Simulation summary

a 2-atom Ir cluster on bare WC(0001), ending in W, unreacted with the surface by PBEsol (remark: the same calculation in r2SCAN+rVV10 missed its lab check) -> energy of the heaped or upright form less the flat-lying form 4.77 eV
α-quartz silicon(IV) oxide (space group P3₂21), gallium–nitrogen complex (GaSi–NO), charge +1, spin 1/2, about C1 symmetry, nucleus: Si with 4 O at 1.58 to 1.73 Å, 2.83 Å from the atom with the most spin by r2SCAN on HSE06 geometries (remark: the isotropic part lacks core polarization) -> Fermi-contact hyperfine coupling a for silicon-29 8.54 MHz, anisotropic part b of the silicon-29 hyperfine interaction (where A∥ = a + 2b) -0.48 MHz
PO₂Cl → POCl + O (gas phase) by r2SCAN-D4//ωB97X-D3(BJ) (remark: not checked against measurements) -> energy required to break the bond at T = 0 K 5.03 eV
non-crystalline InGaZnO₄ formed by cooling at 3 kelvin per picosecond, In atom (bonded to 5 O at 2.07 to 2.27 Å), defect-free quenched configuration #1 by HSE06 on r2SCAN geometries (remark: such values missed their lab check, which had only other elements; a learned potential made the glass) -> nuclear quadrupole interaction constant C_Q(¹¹⁵In) 102 MHz